First-principles data

Boltzmann equation in r2SCAN predicts that stannite Cu2ZnGeS4 has a relative coherence contribution to the lattice thermal conductivity at 300 K (BTE, r2SCAN) of 1.77 %, a lattice thermal conductivity anisotropy ratio κ_max/κ_min at 300 K (BTE, r2SCAN) of 1.15, a lowest directional κL at 300 K (r2SCAN, phonon BTE) of 8.49 W m-1 K-1, a r2SCAN Boltzmann-equation mean phonon linewidth relative to frequency at 300 K of 2.40 % and a Tr(κL)/3 (r2SCAN, T = 300 K) of 9.3 W m-1 K-1.

Boltzmann equation in r2SCAN+rVV10 gives CaSc2S4 (space group Pnma) a relative coherence contribution to the lattice thermal conductivity at 300 K (BTE, r2SCAN) of 10.91 %, a lattice thermal conductivity anisotropy ratio κ_max/κ_min at 300 K (BTE, r2SCAN) of 2.74, a lowest directional κL at 300 K (r2SCAN, phonon BTE) of 2.25 W m-1 K-1, a r2SCAN Boltzmann-equation mean phonon linewidth relative to frequency at 300 K of 1.45 % and an average κ_lat (r2SCAN+vdW, 300 K) of 3.84 W m-1 K-1.